First-principles data

[r2SCAN] LiHfPd₆ (P4/mmm, No. 123): mean net atomic charge of Li from Bader analysis = 0.87 e, mean net atomic charge of Hf from Bader analysis = 1.87 e, mean net atomic charge of Pd from Bader analysis = -0.46 e
[r2SCAN] Cu₂PtGa (P4/mmm, No. 123): 4p orbital population per Ga atom (occupied states) = 2.5, EF-referenced center of mass of the occupied Ga 4p partial DOS = -4.77 eV